Simulation summary

When tetragonal HfZr<sub>2</sub>Pt<sub>4</sub>Sb<sub>4</sub> (space group I-42m) is calculated with r2SCAN meta-GGA, the rms displacement along one axis at 298 K (Hf) is 0.065 Å, the rms displacement along one axis at 298 K (Zr) is 0.065 Å, the rms displacement along one axis at 298 K (Pt) is 0.070 Å and the rms displacement along one axis at 298 K (Sb) is 0.071 Å.
We ran r2SCAN meta-GGA on Ca<sub>3</sub>Ga<sub>2</sub>Si<sub>3</sub>O<sub>12</sub> garnet and found that its strongest Raman line is 370 cm-1, its strongest Raman line percent of area is 38, its strongest Raman line efficiency is 30 ×10⁻⁹ per cm per sr, its total Raman efficiency is 77 ×10⁻⁹ per cm per sr and its mean electronic permittivity is 3.22.
We ran r²SCAN + spin-orbit coupling on mobile electrons in tetragonal Sr<sub>2</sub>AgCuSe<sub>2</sub>F<sub>2</sub> (space group P-4m2) and found that its Seebeck coefficient at 600 K (doping 1e+18 per cm³) is -432 μV/K, its Seebeck coefficient at 600 K (doping 1e+19 per cm³) is -240 μV/K and its Seebeck coefficient at 600 K (doping 1e+20 per cm³) is -88 μV/K.
We ran r2SCAN meta-GGA on monoclinic Ga<sub>2</sub>AlCrS<sub>6</sub> (space group C2/c) (at 300 kelvin) and found that its frequency below which heat is carried in 100 nm grains (50%) is 64 cm-1 and its frequency below which heat is carried in 100 nm grains (90%) is 164 cm-1.
When CaIn2As2 (space group R-3m) is calculated with r²SCAN+rVV10, the mean phonon frequency is 139 cm-1, the Debye temperature of the mean phonon frequency is 266 K, the widest phonon gap is 0 cm-1, the zero point energy is 25.8 meV/atom and the isochoric specific heat at 298 K is 0.285 J/(g K).
We ran r²SCAN + spin-orbit coupling on mobile electrons in trigonal PbB<sub>2</sub>O<sub>3</sub>F<sub>2</sub> (space group P31m) and found that its Seebeck coefficient at 900 K (doping 1e+18 per cm³) is -813 μV/K, its Seebeck coefficient at 900 K (doping 1e+19 per cm³) is -614 μV/K, its Seebeck coefficient at 900 K (doping 1e+20 per cm³) is -416 μV/K and its Seebeck coefficient at 900 K (doping 1e+21 per cm³) is -220 μV/K.
We ran r2SCAN meta-GGA on SrSc2O4 (space group Fd-3m) (at 600 K) and found that its median free path (heat carriers) is 15 nm, its median speed (heat carriers) is 3.4 km/s and its median lifetime (heat carriers) is 3.5 ps.
When La3Y13O24 (space group P1) is calculated with r2SCAN meta-GGA, the electronic permittivity is 3.82, the ionic permittivity is 9.93, the refractive index is 1.95, the birefringence is 0.002, the reflectance below the gap is 0.104 and the electronic polarisability is 71.9 Å³ per formula unit.
When tetragonal Sr<sub>2</sub>Cu<sub>2</sub>SeSF<sub>2</sub> (space group P4mm) is calculated with r2SCAN meta-GGA (remark: without LO-TO splitting), the highest zone-center phonon is 317 cm-1.
We ran HSE06 + spin-orbit coupling on hole transport in orthorhombic CaTiO<sub>3</sub> (calcium titanium oxide) (space group Imma) and found that its Seebeck coefficient at 900 K (doping 1e+18 per cm³) is 805 μV/K, its Seebeck coefficient at 900 K (doping 1e+19 per cm³) is 607 μV/K, its Seebeck coefficient at 900 K (doping 1e+20 per cm³) is 410 μV/K and its Seebeck coefficient at 900 K (doping 1e+21 per cm³) is 226 μV/K.
When mobile electrons in hexagonal CaZnSi (space group P6<sub>3</sub>/mmc) is calculated with r²SCAN + spin-orbit coupling (remark: The undoped crystal's own electrons and holes change the coefficient by 10 μV/K or more up to 10²¹ per cm³ at 300 K, up to 10²¹ at 600 K and up to 10²¹ at 900 K, and the second set's often at heavier doping and lower temperature too. Those values hang on the overlap, and on giving electrons and holes the same relaxation time. r2SCAN can close a real gap. HSE06 gives these bands no gap), the Seebeck coefficient at 600 K (doping 1e+18 per cm³) is -26 μV/K, the Seebeck coefficient at 600 K (doping 1e+19 per cm³) is -27 μV/K, the Seebeck coefficient at 600 K (doping 1e+20 per cm³) is -34 μV/K and the Seebeck coefficient at 600 K (doping 1e+21 per cm³) is -67 μV/K.
We ran r2SCAN meta-GGA on orthorhombic GaAl<sub>4</sub>P<sub>5</sub> (space group Imm2) (at 600 kelvin) and found that its frequency below which heat is carried (50%) is 74 cm-1 and its frequency below which heat is carried (90%) is 187 cm-1.
When hexagonal V<sub>2</sub>Cu<sub>3</sub>Sb<sub>4</sub> (space group P6<sub>3</sub>/mmc) is calculated with r2SCAN meta-GGA, the percent change of axes for 1 percent of volume (a) is 0.32 and the percent change of axes for 1 percent of volume (c) is 0.35.
We ran r²SCAN+U on tetragonal Mn<sub>3</sub>O<sub>4</sub> (trimanganese tetraoxide) (space group I4<sub>1</sub>/amd) (at 600 kelvin) and found that its cubic forces at classical thermal displacements percent of harmonic is 24, its four phonon percent of heat carrying phonons scattering is 10 and its tunnelling percent of conductivity is 11.
We ran r2SCAN meta-GGA on tetragonal ZrP<sub>2</sub>S<sub>6</sub> (space group P4<sub>2</sub>/m) and found that its mean static permittivity is 8.8, its mean polar phonon is 37 meV and its mean phonon is 34 meV.
We ran r2SCAN meta-GGA on SrCu2GeSe4 (space group Ama2) and found that its refractive indices for light polarised (along a) is 2.923, its refractive indices for light polarised (along b) is 2.685 and its refractive indices for light polarised (along c) is 2.988.